First-principles data

When a neutral vacancy on the Be sublattice (site 1 of 2) in RuBe$_{2}$ (#194) (supercell of 36 atoms) is calculated with r2SCAN, the near-Fermi-level density of states (DOS, window half-width ≈ 0.4 eV) is 0.633 states/eV per atom. When Ru$_{2}$YGeC (#63) is calculated with MS-PBEl, the near-Fermi-level density of states (DOS, window half-width ≈ 0.4 eV) is 0.592 states/eV per atom. We ran r2SCAN on a (11$\bar{2}$0)-oriented surface of NiAs-type CoSb (t$_{film}$ = 5.7 Å) (remark: doubtful) and found that its near-Fermi-level density of states (DOS, window half-width ≈ 0.4 eV) is 0.783 states/eV per atom, its spin polarisation of the electronic states near the Fermi level is -19.35 % and its largest local magnetic moment (spin contribution) is 1.485 μ_B. We ran N12 on As substituting for Sn in RhSn2 (I4/mcm) (1 in 16) and found that its near-Fermi-level density of states (DOS, window half-width ≈ 0.4 eV) is 0.418 states/eV per atom. We ran SOGGA11 on AgRaLiAs$_{2}$ (#119) and found that its near-Fermi-level density of states (DOS, window half-width ≈ 0.4 eV) is 0.241 states/eV per atom. When double perovskite OsLiBa$_{2}$O$_{6}$ is calculated with LDA, the near-Fermi-level density of states (DOS, window half-width ≈ 0.4 eV) is 0.484 states/eV per atom. When a Na-on-Ca substitution in AuPdCa$_{2}$ (#123) (substitution level 1/16) is calculated with HSE06, the near-Fermi-level density of states (DOS, window half-width ≈ 0.4 eV) is 0.345 states/eV per atom. We ran PBEsol on a Mn-on-Ti substitution in Ta$_{2}$TiZrSi$_{8}$ (#25) (substitution level 1/4) and found that its near-Fermi-level density of states (DOS, window half-width ≈ 0.4 eV) is 0.409 states/eV per atom, its spin polarisation of the electronic states near the Fermi level is -3.91 %, its net magnetic moment of the simulation cell (spin only) is 2.113 μ_B and its largest local magnetic moment (spin contribution) is 1.800 μ_B.